DFT results

PBEsol run on ordered Hf0.75Zr0.25PdGe (space group Pm, No. 6) finished: polycrystalline transverse sound velocity = 2.753 km/s, elastic-constant Debye temperature TD = 358.9 K
MS1 run on Mo4Cr5 (space group I4/mmm, No. 139), (110) slab, 12.6 Å slab (remark: doubtful: it includes the strain energy of another functional's geometry) finished: surface energy γ = 2.93 J m-2
r²SCAN+SOC run on Sc4Pt2CuZn (space group R-3m, No. 166), (11-20) slab, 11.5 Å slab finished: DOS within ~0.2 eV of EF = 0.665 states/eV per atom
rev-vdW-DF2 run on thallium(I) oxide (space group R-3m, No. 166), Hg_Tl (site 2 of 2), on 1 of 16 sublattice sites finished: calculated maximum bandgap in the neighbourhood of the Fermi energy = 0.226 eV, calculated energy of the lowest unoccupied state relative to the highest occupied state = 0.000 eV
PBEsol run on β′-molybdenum(VI) oxide, Hf_Mo (site 2 of 2), on 1 of 8 sublattice sites (remark: doubtful: the moment doesn't fit the electron count, so bands are partly filled on this k-mesh) finished: calculated maximum bandgap in the neighbourhood of the Fermi energy = 1.184 eV, calculated energy of the lowest unoccupied state relative to the highest occupied state = 0.000 eV [experimental value: undoped MoO3 (α): band gap 3.0 eV (approximate, reported values vary from 2.7 to 3.2 eV)]
HISS run on Cs2SbOF5 (space group I4mm, No. 107), (100) slab, 9.5 Å slab finished: electron affinity = 1.91 eV
PBEsol run on Ta2NbFe8Ga (space group P3m1, No. 156) (remark: doubtful) finished: DOS within ~0.4 eV of EF = 1.196 states/eV per atom, spin polarization ratio near the Fermi energy = -3.47 %, largest local magnetic moment (spin contribution) = 1.191 μ_B
PBEsol run on Ba2ZnBi2 (space group Cmc21) (remark: doubtful: the k-points may have missed a band edge, or a crossing of bands) finished: calculated energy of the lowest unoccupied state relative to the highest occupied state = 0.068 eV
PBEsol run on ordered Sn1.25Si0.75GeC (space group Cm, No. 8) finished: DOS within ~0.4 eV of EF = 0.104 states/eV per atom, mixing energy relative to Si2CGe and Sn2CGe in the Pmc21 structure = -34.18 meV/atom
HISS run on AuInTe2 (space group Pccm, No. 49), 2D form, 1L finished: electron affinity = 3.70 eV
HSE06 run on Cs2CaClI3 (space group Immm, No. 71), (100) slab, 10.7 Å slab finished: calculated electronic band gap = 4.61 eV
HSE06 run on Si3Ge2Sn (space group I-4m2, No. 119), (100) slab, 6.0 Å thick hydrogen-passivated film finished: calculated minimum direct band gap = 1.554 eV, surface energy referenced to the bulk and molecular H2 = 0.187 J m-2
PBEsol run on Pt5Cu (space group P4/mmm, No. 123), neutral O_i, 24-atom host supercell finished: DOS within ~0.4 eV of EF = 1.280 states/eV per atom
BLYP run on RbTiSe2, film, in (001) orientation,, slab thickness of about 8 Å, surface indexed in the ordered cell finished: ionization potential (IP) = 3.74 eV
HSE06 run on Y3BiC6N12 (space group R3, No. 146) finished: volumetric mass density = 3.257 g/cm³, mean distance to the closest neighbouring atom = 1.428 angstrom, cell length a = 6.531 angstrom, unit cell dimension c = 29.65 angstrom, average nearest-neighbor distance around Y (CN = 6) = 2.359 angstrom, average nearest-neighbor distance around Bi (CN = 6) = 2.442 angstrom
HSE06 run on Ti3InN (space group C2/m), (100) surface, 4.4 Å film finished: workfunction = 3.87 eV
HISS run on ordered In0.5Ga0.25Al0.25Te (space group C2, No. 5), (100) slab, 7.0 Å slab finished: calculated minimum direct band gap = 1.976 eV
r²SCAN+D3(BJ) run on OsO2BrCl (space group Fmm2, No. 42) finished: nearest-neighbor distance averaged over Br atoms = 2.490 angstrom
SOGGA run on ordered In0.2Al0.8P0.2As0.8 (space group Imm2, No. 44), Si_Al (site 2 of 4), on 1 of 20 sublattice sites (remark: doubtful: it includes the strain energy of another functional's geometry) finished: energy of substitution = 1.30 eV
LDA run on Co4AgSe8 (space group F-43m) finished: calculated electronic band gap = 0.00 eV
r2SCAN run on monoclinic indium tantalate, Pd_Ta, on 1 of 4 sublattice sites finished: total spin magnetic moment of the cell = 1 μ_B, largest local magnetic moment (spin contribution) = 0.288 μ_B
r2SCAN run on Y3VO7 (space group C2221, No. 20), neutral Vac_O (site 1 of 5), 44-atom host supercell finished: total spin magnetic moment of the cell = 2 μ_B, largest local magnetic moment (spin contribution) = 0.762 μ_B
HSE06 run on lithium metaplumbate (space group C2/c, No. 15) finished: calculated electronic band gap = 2.40 eV
LDA run on Ir3PtAl4 (space group P4/mmm, No. 123) finished: DOS within ~0.4 eV of EF = 0.207 states/eV per atom
PBEsol run on 2H-silver finished: DOS within ~0.4 eV of EF = 0.291 states/eV per atom
r2SCAN run on MgCu2O3 (space group Pmmn, No. 59), (010) slab, 9.3 Å slab finished: DOS within ~0.2 eV of EF = 0.562 states/eV per atom
vdW-DF-cx run on ordered PtS0.75Se1.25 (space group Pm, No. 6), 2D form, 1L finished: calculated minimum direct band gap = 1.555 eV
r²SCAN-L run on LiNbO3-type ZnSnO3 (space group R3c), Nb substituting for Zn, 1 in 8 (remark: doubtful: it includes the strain energy of another functional's geometry) finished: energy of substitution = 0.12 eV
PBEsol+DMFT run on Sc2FePt (space group P4/mmm, No. 123), (110) slab, 9.0 Å slab finished: maximum PM-phase persistent d-shell moment = 1.824 μ_B, largest instantaneous d-shell magnetic moment = 2.308 μ_B, effective mass enhancement = 2.698
r2SCAN run on Ba2AuO2Cl (space group R-3m, No. 166), neutral V_Au, 42-atom simulation cell, with respect to the elemental phases finished: formation energy E_f = 2.15 eV
LDA run on MgIn5O8 (space group F-43m) (remark: doubtful: it includes the strain energy of another functional's geometry) finished: formation enthalpy = -1.97 eV/atom
PBEsol run on InAl2N2As (space group Cm), P substituting for N (site 1 of 4), 1 in 12 finished: energy of substitution = 0.66 eV